Computed values

Task: estimate the rev-vdW-DF2 result for CoCp(CO)2 adsorbed on Ru(0001), with a quarter layer of O in hcp hollows (2×2) (adsorbed without dissociation, 0.99/nm²).
Answer: shortest bond from adsorbate Co to surface Ru 2.61 Å